Calculated properties

Within transition-state theory on PBE0-D3(BJ), the gas-phase reaction TiCp(NMe2)3 + H2 → TiCpH(NMe2)2 + HNMe2 (remark: not checked against measurements) is found to have a log10 of the rate per molecule in s⁻¹ under 100 Pa of the co-reactant (200 °C) of -9.5, a log10 of the rate per molecule in s⁻¹ under 100 Pa of the co-reactant (300 °C) of -7.3 and a log10 of the rate per molecule in s⁻¹ under 100 Pa of the co-reactant (400 °C) of -5.7. the gas-phase reaction V(OtBu)4 + H2O → V(OH)(OtBu)3 + tBuOH was studied in transition-state theory on r2SCAN-D4//PBE0-D3(BJ) (remark: not checked against measurements; the barrier from the reactants' complex may be much higher), where its log10 of the rate per molecule in s⁻¹ under 100 Pa of the co-reactant (200 °C) equals -2.4, its log10 of the rate per molecule in s⁻¹ under 100 Pa of the co-reactant (300 °C) equals -1.6 and its log10 of the rate per molecule in s⁻¹ under 100 Pa of the co-reactant (400 °C) equals -1.1. the gas-phase reaction SiMe3(NHSiMe3) + HF → SiMe2F(NHSiMe3) + CH4 was studied in transition-state theory on ωB97M(2)//PBE0-D3(BJ) (remark: not checked against measurements; the barrier from the reactants' complex may be much higher), where its log10 of the rate per molecule in s⁻¹ under 100 Pa of the co-reactant (200 °C) equals -12.2, its log10 of the rate per molecule in s⁻¹ under 100 Pa of the co-reactant (300 °C) equals -9.7 and its log10 of the rate per molecule in s⁻¹ under 100 Pa of the co-reactant (400 °C) equals -8.0. Within transition-state theory on ωB97M-V, the gas-phase reaction In(NMe2)3 + H2S → In(NMe2)2(SH) + HNMe2 (remark: not checked against measurements; the reactants first form a complex; the barrier from the reactants' complex may be much higher) is found to have a log10 of the rate per molecule in s⁻¹ under 100 Pa of the co-reactant (200 °C) of 4.6, a log10 of the rate per molecule in s⁻¹ under 100 Pa of the co-reactant (300 °C) of 4.2 and a log10 of the rate per molecule in s⁻¹ under 100 Pa of the co-reactant (400 °C) of 3.9. the gas-phase reaction Fe(iPr-amd)2 + NH3 → Fe(NH2)(iPr-amd) + HiPr-amd (iPr-amd: N,N'-diisopropylacetamidinato) was studied in transition-state theory on ωB97M(2)//PBE0-D3(BJ) (remark: not checked against measurements; the saddle lies below the separated products; the reactants first form a complex; the barrier from the reactants' complex may be much higher), where its log10 of the rate per molecule in s⁻¹ under 100 Pa of the co-reactant (200 °C) equals 0.3, its log10 of the rate per molecule in s⁻¹ under 100 Pa of the co-reactant (300 °C) equals 2.1 and its log10 of the rate per molecule in s⁻¹ under 100 Pa of the co-reactant (400 °C) equals 2.2. Within transition-state theory on PBE0-D3(BJ), the gas-phase reaction HfCl4 + H2S → HfCl3(SH) + HCl (remark: not checked against measurements; the saddle lies below the separated products; the barrier from the reactants' complex may be much higher) is found to have a log10 of the rate per molecule in s⁻¹ under 100 Pa of the co-reactant (200 °C) of -2.8, a log10 of the rate per molecule in s⁻¹ under 100 Pa of the co-reactant (300 °C) of -1.7 and a log10 of the rate per molecule in s⁻¹ under 100 Pa of the co-reactant (400 °C) of -0.9. the gas-phase reaction V(OiPr)4 + NH3 → V(NH2)(OiPr)3 + iPrOH was studied in transition-state theory on r2SCAN-D4//PBE0-D3(BJ) (remark: not checked against measurements; the barrier from the reactants' complex may be much higher), where its log10 of the rate per molecule in s⁻¹ under 100 Pa of the co-reactant (200 °C) equals -5.0, its log10 of the rate per molecule in s⁻¹ under 100 Pa of the co-reactant (300 °C) equals -3.8 and its log10 of the rate per molecule in s⁻¹ under 100 Pa of the co-reactant (400 °C) equals -2.9. Within transition-state theory on r2SCAN-D4//PBE0-D3(BJ), the gas-phase reaction Mo(EtCp)(CO)2(NO) + H2 → MoH(CO)2(NO) + EtCpH (remark: not checked against measurements; the saddle lies below the separated products; oxidative addition wasn't searched) is found to have a log10 of the rate per molecule in s⁻¹ under 100 Pa of the co-reactant (200 °C) of -23.2, a log10 of the rate per molecule in s⁻¹ under 100 Pa of the co-reactant (300 °C) of -17.3 and a log10 of the rate per molecule in s⁻¹ under 100 Pa of the co-reactant (400 °C) of -13.3.